According to OFR2, In3Pd2 (P-3m1) has a D(E) averaged from about 0.4 eV below to about 0.4 eV above E_F of 0.278 states/eV per atom.

According to HISS, the neutral Ca vacancy (13-fold site) in AgAuCa6 (I4/mmm) (32-atom supercell) has a D(E) averaged from about 0.4 eV below to about 0.4 eV above E_F of 0.710 states/eV per atom.

At the DFT-PBEsol level, a S substitutional on Te in PdTe2 (P-3m1) (1 in every 36 substituted) shows a D(E) averaged from about 0.4 eV below to about 0.4 eV above E_F of 0.472 states/eV per atom.

According to DFT-PBEsol, a Sn substitutional on Ir in Ir2La5O12 (C2/m) (1 in every 4 substituted) (remark: doubtful: a missing or small moment may come from starting with too little spin, or none) has a D(E) averaged from about 0.4 eV below to about 0.4 eV above E_F of 0.321 states/eV per atom.

At the HSE03 level, a Ta substitutional on Nb (site 2 of 2) in Ca2Nb3O8 (C2/m) (1 in every 6 substituted) (remark: doubtful: the average over energy may be far from the value at the Fermi level itself, and can even change the other way) shows a D(E) averaged from about 0.4 eV below to about 0.4 eV above E_F of 0.033 states/eV per atom.

According to DFT-PBEsol, the neutral Ba vacancy in BaGa4Pd3 (P4/mmm) (32-atom supercell) has a D(E) averaged from about 0.4 eV below to about 0.4 eV above E_F of 0.474 states/eV per atom.

At the DFT-r2SCAN level, a neutral Cu vacancy (next to 2 Al, 4 Cu and 5 Pt) in Pt4Cu3Al3 (P1) (30-atom cell) shows a D(E) averaged from about 0.4 eV below to about 0.4 eV above E_F of 0.383 states/eV per atom.

At the DFT-PBEsol level, an Al substitutional on Co in L12 Co3V (1 in every 24 substituted) shows a D(E) averaged from about 0.4 eV below to about 0.4 eV above E_F of 0.959 states/eV per atom.